formula  symmetry  case  theory  remark  result
alpha-quartz SiO$_2$  P3$_2$21, trigonal  C$_\text{Si}$-Zr$_\text{Si}$ associate  PBE0  C_Si–Zr_Si(-2) has rearranged away from the named sites; the host may rearrange around C_Si–Zr_Si(-2); some electrons of C_Si(-2) may be the host's own; the host may rearrange around C_Si(-2)  binding energy E$_b$ (energy cost of separating the pair) for (C$_\text{Si}$–Zr$_\text{Si}$)$^{2-}$ formed from C$_\text{Si}^{2-}$ + Zr$_\text{Si}^{0}$ 2.72 eV
bixbyite In$_2$O$_3$  -  C$_\text{O}$-Sn$_\text{In}$ associate  DFT-HSE06  C_O–Sn_In(+7) has rearranged away from the named sites; C_O–Sn_In(+7) may not be converged; C_O(+6) may not be converged  binding energy E$_b$ (energy cost of separating the pair) for Fermi level at the host's own trapped hole's level -2.36 eV
monoclinic ZrO$_2$  P2$_1$/c, monoclinic  Al$_\text{Zr}$-Al$_\text{Zr}$ associate  DFT-HSE06  -  binding energy E$_b$ (energy cost of separating the pair) for (Al$_\text{Zr}$–Al$_\text{Zr}$)$^{0}$ formed from Al$_\text{Zr}^{0}$ + Al$_\text{Zr}^{0}$ 1.89 eV; binding energy E$_b$ (energy cost of separating the pair) for (Al$_\text{Zr}$–Al$_\text{Zr}$)$^{2-}$ formed from Al$_\text{Zr}^{-}$ + Al$_\text{Zr}^{-}$ 0.08 eV
monoclinic HfO2  P21/c  F on O's site next to a vacancy of Hf  PBE0  v_Hf(-4) may not be converged  binding energy E$_b$ (energy cost of separating the pair) for (F$_\text{O}$–V$_\text{Hf}$)$^{3-}$ formed from F$_\text{O}^{+}$ + V$_\text{Hf}^{4-}$ 1.90 eV
wurtzite GaN  -  Ca$_\text{Ga}$-F$_\text{i}$ associate  DFT-r2SCAN  Ca_Ga–F_i(0) can rearrange into a lower defect; Ca_Ga–F_i can rearrange into a lower defect; F_i can rearrange into a lower defect  binding energy E$_b$ (energy cost of separating the pair) for (Ca$_\text{Ga}$–F$_\text{i}$)$^{0}$ formed from Ca$_\text{Ga}^{-}$ + F$_\text{i}^{+}$ 1.31 eV
4H-SiC  P6$_3$mc, hexagonal  N$_\text{C}$-F$_\text{i}$ associate  DFT-HSE06  -  binding energy E$_b$ (energy cost of separating the pair) for (N$_\text{C}$–F$_\text{i}$)$^{2+}$ formed from N$_\text{C}^{+}$ + F$_\text{i}^{+}$ -0.18 eV; binding energy E$_b$ (energy cost of separating the pair) for (N$_\text{C}$–F$_\text{i}$)$^{0}$ formed from N$_\text{C}^{+}$ + F$_\text{i}^{-}$ 0.88 eV
Si-I  -  Zn$_\text{Si}$-O$_\text{i}$ associate  DFT-HSE06  -  binding energy E$_b$ (energy cost of separating the pair) for Fermi energy at the valence band edge 0.84 eV; binding energy E$_b$ (energy cost of separating the pair) for Fermi energy at mid-gap 0.58 eV; binding energy E$_b$ (energy cost of separating the pair) for Fermi energy at the conduction band edge -0.13 eV; binding energy E$_b$ (energy cost of separating the pair) for neutral pair from neutral constituents 0.84 eV
beta-Si$_3$N$_4$  -  Si$_\text{N}$-Si$_\text{N}$ associate  PBE0  -  binding energy E$_b$ (energy cost of separating the pair) for (Si$_\text{N}$–Si$_\text{N}$)$^{2+}$ formed from Si$_\text{N}^{+}$ + Si$_\text{N}^{+}$ -0.24 eV; binding energy E$_b$ (energy cost of separating the pair) for (Si$_\text{N}$–Si$_\text{N}$)$^{0}$ formed from Si$_\text{N}^{-}$ + Si$_\text{N}^{+}$ 3.84 eV; binding energy E$_b$ (energy cost of separating the pair) for (Si$_\text{N}$–Si$_\text{N}$)$^{2-}$ formed from Si$_\text{N}^{-}$ + Si$_\text{N}^{-}$ 0.35 eV
diamond-cubic Ge  Fd-3m  Ga on Ge's site next to interstitial O  DFT-r2SCAN  -  binding energy E$_b$ (energy cost of separating the pair) for (Ga$_\text{Ge}$–O$_\text{i}$)$^{-}$ formed from Ga$_\text{Ge}^{-}$ + O$_\text{i}^{0}$ -0.02 eV
beta-Ga2O3  C2/m  Fe on Ga's site next to Sn on Ga's site  PBE0  -  binding energy E$_b$ (energy cost of separating the pair) for (Fe$_\text{Ga}$–Sn$_\text{Ga}$)$^{+}$ formed from Fe$_\text{Ga}^{0}$ + Sn$_\text{Ga}^{+}$ 0.03 eV; binding energy E$_b$ (energy cost of separating the pair) for (Fe$_\text{Ga}$–Sn$_\text{Ga}$)$^{0}$ formed from Fe$_\text{Ga}^{-}$ + Sn$_\text{Ga}^{+}$ 0.46 eV
c-BN  -  Mg$_\text{B}$-Mg$_\text{B}$ associate  DFT-HSE06  -  binding energy E$_b$ (energy cost of separating the pair) for Fermi energy at the valence band edge 0.27 eV; binding energy E$_b$ (energy cost of separating the pair) for Fermi energy at mid-gap -0.82 eV; binding energy E$_b$ (energy cost of separating the pair) for Fermi energy at the conduction band edge -0.82 eV; binding energy E$_b$ (energy cost of separating the pair) for neutral pair from neutral constituents 0.42 eV
zinc-blende GaAs  -  B$_\text{Ga}$-Si$_\text{Ga}$ associate  DFT-r2SCAN  -  binding energy E$_b$ (energy cost of separating the pair) for (B$_\text{Ga}$–Si$_\text{Ga}$)$^{+}$ formed from B$_\text{Ga}^{0}$ + Si$_\text{Ga}^{+}$ -0.05 eV
cubic Sc$_2$O$_3$  -  Al$_\text{Sc}$-V$_\text{Sc}$ associate  DFT-HSE06  the host may rearrange around Al_Sc–v_Sc(+2); the host may rearrange around v_Sc(+2); a lower state of v_Sc(+2) may be missing  binding energy E$_b$ (energy cost of separating the pair) for (Al$_\text{Sc}$–V$_\text{Sc}$)$^{2+}$ formed from Al$_\text{Sc}^{0}$ + V$_\text{Sc}^{2+}$ 0.60 eV
CuAu-I ordered GaInAs$_2$  P$\bar{4}$m2, tetragonal  Zn$_\text{Ga}$-V$_\text{As}$ associate, compositionally ordered alloy  DFT-HSE06  -  binding energy E$_b$ (energy cost of separating the pair) for Fermi energy at the valence band edge 0.75 eV; binding energy E$_b$ (energy cost of separating the pair) for Fermi energy at mid-gap 0.67 eV; binding energy E$_b$ (energy cost of separating the pair) for Fermi energy at the conduction band edge 0.67 eV; binding energy E$_b$ (energy cost of separating the pair) for neutral pair from neutral constituents 1.30 eV
rutile GeO$_2$  P4$_2$/mnm, tetragonal  Si$_\text{Ge}$-V$_\text{Ge}$ associate  DFT-r2SCAN  Si_Ge–v_Ge(-4) may not be converged; Si_Ge–v_Ge can rearrange into a lower defect; v_Ge(-4) may not be converged; v_Ge can rearrange into a lower defect  binding energy E$_b$ (energy cost of separating the pair) for (Si$_\text{Ge}$–V$_\text{Ge}$)$^{4-}$ formed from Si$_\text{Ge}^{0}$ + V$_\text{Ge}^{4-}$ 0.22 eV
hexagonal La2O3  P-3m1  Ge on La's site next to interstitial H  PBE0  -  binding energy E$_b$ (energy cost of separating the pair) for (Ge$_\text{La}$–H$_\text{i}$)$^{2+}$ formed from Ge$_\text{La}^{+}$ + H$_\text{i}^{+}$ 0.71 eV